{"formula": "Ni1 Pt1 Rh1 Zr1", "sg": "Pmmm, No. 47", "xc": "r²SCAN", "average interband contribution to Im(ε) in the 800–2500 nm range": 20}
{"formula": "LiTlO2", "sg": "I41/amd", "xc": "GW (G0W0@r²SCAN)", "calculated Eg [eV]": 1.29}
{"formula": "Ag5 Au1", "sg": "Cmmm, No. 65", "xc": "r²SCAN", "bandgap calculated with spin–orbit coupling (SOC) [eV]": 0.00}
{"formula": "Y6 Zn23", "sg": "Fm-3m, No. 225", "xc": "r²SCAN", "wavelength at the reflectance minimum [nm]": 490, "dip reflectance [%]": 56}
{"formula": "As2 Co6 Mg1 P2", "sg": "Amm2, No. 38", "xc": "r²SCAN", "modulus of rigidity (G) [GPa]": 89.3, "tensile modulus [GPa]": 230, "Poisson's coefficient ν": 0.29, "density [g/cm3]": 7.45, "K [GPa]": 178, "universal anisotropy index A^U": 0.09}
{"formula": "B1 Rh1 Ru2 Zr1", "sg": "P4/mmm, No. 123", "xc": "r²SCAN", "number of electrons in occupied 4d states per Zr atom": 2.7, "normalized first moment of the occupied Zr 4d projected density of states about EF [eV]": -2.72, "number of electrons in occupied 4d states per Ru atom": 7.3, "normalized first moment of the occupied Ru 4d projected density of states about EF [eV]": -2.66, "number of electrons in occupied 4d states per Rh atom": 8.2, "normalized first moment of the occupied Rh 4d projected density of states about EF [eV]": -3.31}
{"formula": "F6 Hg1 Si1 Tl2", "sg": "C2/m, No. 12", "xc": "HSE", "calculated Eg [eV]": 3.33}
{"formula": "Al1 Au3 Ca1 Sn1", "sg": "C2/c, No. 15", "xc": "r²SCAN", "width of the hyperbolic region [eV]": 0.00, "average interband contribution to Im(ε) in the 800–2500 nm range": 59}
{"formula": "Ir1 O6 Sc1 Ti1", "sg": "P-31c, No. 163", "xc": "r²SCAN", "density [g/cm3]": 6.30}
{"formula": "Ge2 La1 Ni1 Rh1", "sg": "I-4m2, No. 119", "xc": "r²SCAN", "density of electronic states at εF [per eV per atom]": 0.51}
{"formula": "Cu1 F12 Na6", "sg": "R-3, No. 148", "xc": "r²SCAN", "spacing between the uppermost valence band and the next one of like spin [eV]": 0.00, "E_VBM − E_VBM(opposite spin) [eV]": 0.70}
{"formula": "Au1 Zn4 Zr5", "sg": "P4/mmm, No. 123", "xc": "r²SCAN", "Bader partial charge averaged over Zr sites [e]": 1.17, "Bader partial charge averaged over Au sites [e]": -1.49, "Bader partial charge averaged over Zn sites [e]": -1.09}